First-principles data

Q: What does PBEsol ΔSCF on r2SCAN+rVV10 geometries give for a surface As atom (bonded to 3 Ga, and to Pt of the adsorbate; 0.2 Å below the adsorbate-free surface's top heavy atom) beside intact adsorbed Pt(MeCp)Me3 on pristine GaAs (110) facet (adsorbate coverage of 0.74 per nm²) (remark: its lab check passed, but had no case like this; partly dissociated, with a bond stretched by over 18%; its calibration, in a metal, may not carry over)?
A: The core-level As 3d5/2 binding energy (from the vacuum level of the adsorbate-free surface, calibrated to one measured line) is 45.82 eV.